- monoclinic TaVP$_2$O$_{10}$ (Cm): PBEsol excess enthalpy over a mechanical mixture of C2/m VPO$_5$ and C2/m TaPO$_5$ 11.62 meV per atom